Simulation summary

With DFT-r2SCAN, we obtain for YO (No. 194) a density of states within about 0.2 eV of the Fermi level of 0.311 states/eV per atom, a Drude plasma energy (mean over directions) of 4.552 eV, a Drude plasma energy (in the basal plane) of 3.079 eV, a Drude plasma energy (along c) of 6.572 eV, a resistivity times mean free path, ρλ (mean over directions) of 14.55 10⁻¹⁶ Ω m² and a resistivity times mean free path, ρλ (in the basal plane) of 32.15 10⁻¹⁶ Ω m².